Computed values

formula	symmetry	system	theory	result
SnGe	P3m1	+2% biaxial strain in the (0001) plane, other dimensions held	LDA	strain energy 8.263 meV/atom; average in-plane stress (σ_xx + σ_yy)/2 (tensile > 0) 2.252 GPa
hexagonal DyH3O3	-	-	PBE	E_form -1.88 eV/atom